Formula, Space group, Case, Functional, Remark, Result
ThB12, Fm-3m, -, r2SCAN+rVV10, -, cell volume per atom 8.4 Å³ per atom
(001) Ni5Si surface, Cmmm, -, DFT (r2SCAN), -, E_surf 2.47 J/m^2
YZr2P3, Immm, -, DFT (r2SCAN), -, net magnetic moment μ 0.00 μB/atom
CaY2Te4, P2/m, "neutral Te vacancy, Te-rich", r2SCAN+rVV10, -, ΔEf 3.61 eV
CeFeCo, Imma, -, DFT (r2SCAN), -, K0 98 GPa
Cu2MgSiSe4, Pmn21, -, a search for surface states (r2SCAN), -, calculated extent of unoccupied surface states into the band gap 0.00 eV; calculated energy by which filled surface states extend into the bandgap 0.00 eV; calculated energy range of the band gap covered by surface states 0.00 eV
NaAuIn2, Cmcm, "neutral Na vacancy, Na-rich", DFT (r2SCAN), -, ΔEf 1.26 eV
Cd3ZnTe4, P-43m, -, hybrid DFT (HSE06), -, calculated bandgap 1.71 eV
PdTiTe2, P21/c, -, r2SCAN+rVV10, -, E_form -0.68 eV/atom
Ba2Ga2O5, Pbca, compare: mixture, LDA against the same mixture relaxed again, -, LDA energy relative to the mixture of competing phases 19 meV per atom
MgZrN2, P3m1, -, DFT (r2SCAN), -, net magnetic moment μ 0.00 μB/atom
scandium tantalate (ScTaO4), Pbcn, -, DFT (r2SCAN), -, net magnetic moment μ 0.00 μB/atom
Sr2MnSi2O7, P-421m, -, hybrid DFT (HSE06), -, calculated bandgap 4.27 eV
Ca3Ir(CN)3, P63/m, -, DFT (r2SCAN), -, cell volume per atom 16.1 Å³ per atom
(114) TiW2Re surface, Immm, -, DFT (r2SCAN), -, E_surf 3.56 J/m^2
Mn2As3O6Cl, P2/c, -, r2SCAN+U+rVV10, -, theoretical density 4.12 g/cm^3; E_hull (compound itself excluded from the hull) -15 meV per atom
Co2NiSi2, Pmma, -, DFT (r2SCAN), the magnetic order is undecided, largest site-resolved magnetic moment 0.38 Bohr magnetons; μ0M 0.10 T; Fermi-level spin polarization magnitude 18 %; E(lowest non-FM order) − E(FM) 6 meV per magnetic atom
beta-tellurium trioxide, -, -, G₀W₀@r2SCAN (with r2SCAN's spin-orbit coupling added), -, calculated energy of the minimum direct gap above Eg in G₀W₀ with SO coupling 0.02 eV
(110) cubic barium cerate surface, -, -, r2SCAN+rVV10, -, E_surf 0.88 J/m^2
(110) bcc chromium surface, -, slab: large, RPBE, -, E_ads(H) from RPBE -0.74 eV; energy of adsorption of CH3 (GGA-RPBE) 0.10 eV; ΔE_H* − ΔE_CH3* from RPBE -0.84 eV
CaHf4N6, C2/m, -, hybrid DFT (HSE06), -, calculated bandgap 2.61 eV
Sc2GaGe, Amm2, neutral vacancy on the gallium sublattice, DFT (r2SCAN), -, change in total supercell magnetisation on introducing a vacancy 1.23 Bohr magnetons
ZrNbCu, P4/nmm, -, DFT (r2SCAN), -, cell volume per atom 17.5 Å³ per atom
Y6PdTe2, Pnma, -, r2SCAN+rVV10, the magnetic order is undecided, net magnetic moment μ 0.03 μB/atom